At the GGA-PBEsol level, As<sub>3</sub>CaPPd<sub>2</sub> (space group Imm2) (remark: doubtful: the cell and its end members may not have kept one structure) shows an E<sub>mix</sub> (ref. CaPd<sub>2</sub>P<sub>4</sub> and CaPd<sub>2</sub>As<sub>4</sub>, both I4/mmm) of 12.02 meV atom⁻¹.